DFT results

According to DFT (r2SCAN), Hf4AuC2Bi in P-6m2, #187 has a wavelength (dip in reflectance) of 410 nm and a reflectance (dip in reflectance) of 38 %.

At the DFT (r2SCAN) level, Pd6CuIn5 in Immm shows a wavelength (dip in reflectance) of 500 nm and a reflectance (dip in reflectance) of 36 %.

According to DFT (r2SCAN), Bi3AgBa4O12 in Im-3m, #229 has a wavelength (dip in reflectance) of 700 nm and a reflectance (dip in reflectance) of 16 %.

According to DFT (r2SCAN), Sc3GeC in Pm-3m, #221 has a wavelength (dip in reflectance) of 410 nm and a reflectance (dip in reflectance) of 39 %.

According to DFT (r2SCAN), Be22Tc in Fd-3m, #227 has a wavelength (dip in reflectance) of 600 nm and a reflectance (dip in reflectance) of 51 %.

At the DFT (r2SCAN) level, InZnEr in P63/mmc, #194 shows a wavelength (dip in reflectance) of 520 nm and a reflectance (dip in reflectance) of 41 %.

At the DFT (r2SCAN) level, Rh2MgSb in P4/mmm, #123 shows a wavelength (dip in reflectance) of 540 nm and a reflectance (dip in reflectance) of 49 %.

At the DFT (r2SCAN) level, RuGe in Pm-3m, #221 shows a wavelength (dip in reflectance) of 670 nm and a reflectance (dip in reflectance) of 44 %.